DFT results

1. Zr$_{3}$TiGa$_{2}$ (Cmmm): r2SCAN worst-axis resistivity scaling figure of merit ρ$_{0}$ × λ 34.9 ×10⁻¹⁶ Ω m²
2. Cu2As4S3Cl2 (P21/m): r²SCAN+rVV10 electron effective mass m$_{e}$* along the b direction 0.97 m_e, effective mass of electrons at an angle of 15° to [101] 1.3 m_e, effective mass of electrons at an angle of 21° to [10$\bar{1}$] 3.0 m_e
3. NaDyS$_{2}$ (R$\bar{3}$m): r2SCAN (remark: 4f levels left out) hull distance 0.0 meV atom⁻¹, ρ$_{calc}$ 4.59 g cm⁻³
4. C14 LaOs$_{2}$: r2SCAN average Bader charge of La 1.39 e, average Bader charge of Os -0.70 e
5. BaCa6O(PO4)4 (R-3m): r2SCAN barium 5p occupation number per atom 5.9, occupied Ba 5p band centre relative to the VBM -11.01 eV, phosphorus 3p occupation number per atom 1.0, occupied P 3p band centre relative to the VBM -5.61 eV, oxygen 2p occupation number per atom 5.2, occupied O 2p band centre relative to the VBM -3.18 eV
6. Hg3MoF6 (C2/m): r²SCAN+U+rVV10 N(E$_{F}$) including spin-orbit coupling 0.08 per eV per atom
7. La2ZnAl7 (P-4m2): r2SCAN CIELAB lightness L* 82, CIELAB red-green coordinate a* 2, b* value -2, C* value in CIELAB color space 3
8. La$_{2}$Au$_{5}$Al$_{3}$ (Ibam): r2SCAN imaginary dielectric function ε$_{2}$ (interband only) at 3 eV 7.4, imaginary dielectric function ε$_{2}$ (interband only) at 5 eV 7.3
9. CuC$_{6}$N$_{2}$H$_{4}$SCl (Ima2): r²SCAN+rVV10 average Bader charge of Cu 0.77 e, average Bader charge of C 0.15 e, average Bader charge of N -1.35 e, average Bader charge of H 0.08 e, average Bader charge of S 1.35 e, average Bader charge of Cl -0.69 e
10. Sr$_{3}$Ag$_{2}$Bi$_{4}$ (C2/m): r²SCAN+rVV10 D(E$_{F}$) 0.088 per eV per atom
11. Tl2Sn2S3 (C2/c): r²SCAN + spin-orbit coupling valence-band spin splitting 0.00 meV, valence-band spin-splitting strength α$_{v}$ 0.00 eV Å, conduction-band spin splitting 0.00 meV, k-linear conduction-band spin-splitting coefficient 0.00 eV Å
12. Ga7AlO12 (P-1): r2SCAN single-crystal elastic constant C11 311 GPa, single-crystal elastic constant C12 108 GPa, single-crystal elastic constant C13 147 GPa, single-crystal elastic constant C22 295 GPa, single-crystal elastic constant C23 147 GPa, single-crystal elastic constant C33 268 GPa
13. MgHf(SO$_{4}$)$_{3}$ (R3c): r2SCAN valence-band separation E$_{v1}$ − E$_{v2}$ 0.00 eV
14. Pt$_{6}$Zn$_{2}$B (Fm$\bar{3}$m): r2SCAN ΔE$_{f}$ -0.41 eV atom⁻¹
15. MnTaV$_{2}$O$_{8}$ (Cmmm): r²SCAN+U absolute difference between majority- and minority-spin VBM energies 1.02 eV, E$_{CBM}$(opposite spin) − E$_{CBM}$ 1.03 eV
16. C14H7F4NO (P-1): r²SCAN+rVV10 ΔE$_{f}$ -0.33 eV atom⁻¹
17. Na$_{2}$IrCuH$_{6}$ (P$\bar{3}$m1): r2SCAN ΔE$_{f}$ -0.31 eV atom⁻¹
18. Ba2AlBiAs (P21/m): r²SCAN+rVV10 single-crystal elastic constant C44 17.0 GPa, single-crystal elastic constant C55 12.3 GPa, single-crystal elastic constant C66 13.2 GPa, single-crystal elastic constant C15 4.0 GPa, single-crystal elastic constant C25 -3.0 GPa, single-crystal elastic constant C35 3.5 GPa
19. ScMgZn$_{6}$ (Amm2): r2SCAN partial DOS of Sc 3d states at E$_{F}$ per eV and Sc atom 1.20, partial DOS of Zn 3d states at E$_{F}$ per eV and Zn atom 0.008
20. Y$_{7}$CoS$_{5}$ (Cmcm): r2SCAN volume per atom 22.4 Å^3/atom
21. Y$_{5}$Pd$_{4}$Cu (P4/mmm): r2SCAN yttrium 4d occupation number per atom 2.0, centroid of the occupied Y 4d PDOS (E$_{F}$ = 0) -2.35 eV, palladium 4d occupation number per atom 9.3, centroid of the occupied Pd 4d PDOS (E$_{F}$ = 0) -3.43 eV, copper 3d occupation number per atom 9.7, centroid of the occupied Cu 3d PDOS (E$_{F}$ = 0) -3.17 eV
22. Cu6WSiS8 (P63mc): r2SCAN B/G 2.39, longitudinal sound velocity 4.71 km s⁻¹, shear wave velocity 2.44 km s⁻¹, Debye-averaged speed of sound 2.74 km s⁻¹, Debye characteristic temperature 308 K, minimum lattice thermal conductivity 0.76 W/m·K
23. hexagonal C9H14AgN5S3 (P63/m): r²SCAN+rVV10 valence-band separation E$_{v1}$ − E$_{v2}$ 0.00 eV
24. NbTeO$_{5}$ (P1): r2SCAN shear modulus 68.6 GPa, modulus of elasticity in tension 171 GPa, lateral contraction ratio ν 0.24, ρ$_{calc}$ 5.70 g cm⁻³, bulk modulus (K) 101 GPa, elastic anisotropy index Aᵁ 1.8
25. Ca6As3P (P21/c): r²SCAN+rVV10 average Bader charge of Ca 1.41 e, average Bader charge of As -2.11 e, average Bader charge of P -2.14 e
26. Na$_{4}$Cr$_{3}$VO$_{8}$ (R$\bar{3}$m): r²SCAN+U magnetic moment per atom 0.00 μ_B/atom
27. LiTa3Rh4Sb4 (I-42m): r²SCAN shifted to the HSE06 gap calculated onset energy in excess of the band gap E$_{g}$ 0.78 eV, optical absorption edge at 10 μm⁻¹ (direct transitions only) 2.43 eV, direct optical absorption coefficient α at λ = 589 nm 4.3 per μm, η$_{max}$ of an ideal 0.5 μm thick solar cell (direct transitions only) 12.4 %
28. Ag$_{4}$CuF$_{5}$ (I4/m): r2SCAN D(E$_{F}$) 0.17 per eV per atom
29. Ca3CuAu3 (C2/m): r2SCAN worst-axis resistivity scaling figure of merit ρ$_{0}$ × λ 25.6 ×10⁻¹⁶ Ω m²
30. Sr$_{2}$MgF$_{6}$ (I4/mmm): r2SCAN shear modulus 34.4 GPa, modulus of elasticity in tension 89.0 GPa, lateral contraction ratio ν 0.29, ρ$_{calc}$ 4.36 g cm⁻³, bulk modulus (K) 70.8 GPa, elastic anisotropy index Aᵁ 0.76
31. ZrRhCu$_{2}$ (I4/mmm): r2SCAN imaginary dielectric function ε$_{2}$ (interband only) at 3 eV 32, imaginary dielectric function ε$_{2}$ (interband only) at 5 eV 9.5
32. Rb$_{2}$GaF$_{5}$ (P4/mmm): r2SCAN valence-band separation E$_{v1}$ − E$_{v2}$ 0.21 eV